Compound & Case & Method & Remark & Result \\
\hline
a Si dangling bond (backed by two O and one Si) near the interface of SiO2 on Si(110) & 1.4 Å into the amorphous SiO2 from interface 1, total charge 0, reaction: Si-Cl + H2O → Si-OH + HCl & RPBE + transition-state theory with a kT/h prefactor & one path at one site in one model; a higher saddle may be missing; not checked against measurements & log10 of the ZPE-corrected forward rate constant in s⁻¹ at 125 °C 1.3; log10 of the ZPE-corrected forward rate constant in s⁻¹ at 400 °C 6.3; log10 of the ZPE-corrected reverse rate constant in s⁻¹ at 125 °C -1.3; log10 of the ZPE-corrected reverse rate constant in s⁻¹ at 400 °C 4.7 \\
α-cristobalite SiO$_2$(101) (4.9 F/nm²) with 0.6 HF/nm² added & recoil ejection of SiF(OH) from the surface, T = 0 K, supercell area 1.63 nm², outward normal recoil of the whole SiF(OH) species, with its Si atom 1.47 Å deeper than the topmost atom and 2 Si–O bonds to the surface & r²SCAN+rVV10 on r²SCAN geometries & not checked against measurements & ΔE for removal of neutral SiF(OH) to infinity (all atoms frozen) 10.96 eV \\
adsorbate-free Ta (110) facet & surface Ta atom (bonded to 10 Ta, and to Cl of the adsorbate; 0.1 Å above the adsorbate-free surface's top heavy atom; one of 6 alike) beside reacted Cl2 (split into 2 × Cl (on Ta)), coverage 0.81 × 10¹⁴ cm⁻² & r²SCAN on r²SCAN+rVV10 geometries & other products may be lower & ground-state QTAIM charge of Ta 0.08 e; Q$_{Bader}$ of Ta (final state, incl. core-hole charge) -0.60 e; spread of initial-state Ta 4f7/2 binding-energy shifts over like sites (maximum minus minimum) 0.16 eV \\
amorphous oxide of In and Zn in the atomic ratio 1:2 & In atom (neighbours O at 2.11, 2.15, 2.21 and 2.32 Å; H at 1.80 Å; nearest metal Zn at 3.01 Å; 1.8 Å from the defect) at an O vacancy holding two H (charge 0; as two H on metals; the missing O was bonded to 1 In and 3 Zn; nearest metals Zn at 1.9 Å, Zn at 2.0 Å, In at 2.1 Å, Zn at 2.7 Å and Zn at 2.9 Å) & LAK ΔSCF on r²SCAN geometries & not checked against measurements; a learned potential made the glass & core-electron binding energy shift ΔCEBE of In 3d from the In mean in the defect-free film 0.15 eV \\
slab model of the orthorhombic Pca21 HfO$_2$ (101) surface (free-standing, 4 cation layers) & [001] polar axis, 1×2 in-plane supercell, 1 extra O²⁻ on the positive surface and 1 missing from the negative surface per 73 Å² & r²SCAN+rVV10 & not checked against measurements; the bare film is only metastable; it may have no barrier to the lower form; only metastable & formation energy per surface charge pair, referenced to the bare film (negative values are favorable) -0.686 eV; ionisation energy minus that of the adsorbate-free film (taken from the bulk valence band edge, mean of both sides) 0.54 eV \\
β-Si$_3$N$_4$(0001) (6.0 NH$_2$/nm², 6.0 NH/nm²) & N atom (in BClH3N2; bonded to 2 H and N; donating an H bond to N) of the adsorbed product of the step N-BCl2* + N2H4 → N-BCl(NHNH2)* + HCl (earlier: BCl3 binds at N-H and loses Cl as HCl), coverage 0.67 × 10¹⁴ cm⁻² & HSE06 ΔSCF on r²SCAN+rVV10 geometries & its lab check passed, but had no case like this; the product may have lower forms & binding energy E$_b$ of the nitrogen 1s level with respect to the vacuum level of the surface without adsorbates (calibrated to one measured line) 403.55 eV; N 1s relative binding energy (substrate line set to zero) 3.12 eV \\
Zr segregant at the coincidence interface between Mo(110) and β-Si$_3$N$_4$(0001) & minimum-energy site, areal solute density 1/1.05 nm⁻², commensurate 15:2 surface cells, θ = 19.5°, ε(Si$_3$N$_4$) = 3.6%, 1.5% & DFT (r2SCAN) & an idealized interface, with no sites tried inside the Si3N4 & nearest N neighbor distance of the Zr solute 2.19 Å; nearest Mo neighbor distance of the Zr solute 2.79 Å; nearest Si neighbor distance of the Zr solute 3.01 Å; q$_{Bader}$ of the Zr solute 1.54 e; Voronoi cell volume of the Zr solute 16.6 Å^3 \\
the gas-phase ligand exchange TiF4 + SiCl(CH3)3 → TiClF3 + SiF(CH3)3 & - & transition-state theory with Eckart tunneling on PBE0-D3(BJ)//ωB97X-D3(BJ) & not checked against measurements & log10 of the high-pressure-limit rate constant (cm³ molecule⁻¹ s⁻¹) at 100 °C -25.4; log10 of the high-pressure-limit rate constant (cm³ molecule⁻¹ s⁻¹) at 200 °C -23.2; log10 of the high-pressure-limit rate constant (cm³ molecule⁻¹ s⁻¹) at 300 °C -21.7; log10 of the high-pressure-limit rate constant (cm³ molecule⁻¹ s⁻¹) at 400 °C -20.7 \\